* bilayer of PtSSe (Se-Pt-S from the bottom) on H-MoTe2 midway between AbA BaC and AbA CbA stacking, sites lettered from the bottom, anions in capitals, strained to a common lattice: rev-vdW-DF2 (remark: not checked against measurements; sensitive to the choice of valence shells) energy relative to AbA BaC stacking 27.75 meV per unit cell, interlayer spacing between the facing atomic planes 3.385 Å